Calculated properties

protonolysis reaction NbBr<sub>5</sub>(g) + HCOOH(g) → Nb(HCOO)Br<sub>4</sub>(g) + HBr(g)
functional: ωB97X-D3(BJ)
length of the newly formed Nb–O bond in the first product: 2.16 Å
first-product Mayer bond order for the newly created Nb–O bond: 1.14
Hirshfeld stockholder charge on the first product's niobium atom: 0.69 e
length of the new hydrogen–bromine bond in the second reaction product: 1.42 Å
Mayer bond order (MBO) of the newly formed H–Br bond in the second product: 0.99